Simulation summary

Calculations on cubic cesium perchlorate with DFT-r2SCAN yield a net magnetic moment μ of 0.00 Bohr magnetons per atom.

Calculations on LiCaCrF6 in P-31c, #163 with r2SCAN+U (remark: the magnetic order is undecided) yield a net magnetic moment μ of 0.33 Bohr magnetons per atom.

With DFT-r2SCAN, we obtain for Cr2VO6 in P4_2/mnm, #136 a net magnetic moment μ of 0.56 Bohr magnetons per atom.

With DFT-r2SCAN, we obtain for Hf2NiSi2 in C2/m, #12 a net magnetic moment μ of 0.00 Bohr magnetons per atom.

Calculations on Ga2SiTe in I-42d, #122 with r2SCAN+rVV10 yield a net magnetic moment μ of 0.00 Bohr magnetons per atom.

Calculations on cubic Laves phase CaAl2 with DFT-r2SCAN yield a net magnetic moment μ of 0.00 Bohr magnetons per atom.

Calculations on CaZnO2 in Pnma, #62 with r2SCANh yield a net magnetic moment μ of 0.00 Bohr magnetons per atom.

Calculations on Zr3TaGa2N2 in P3m1, #156 with DFT-r2SCAN yield a net magnetic moment μ of 0.00 Bohr magnetons per atom.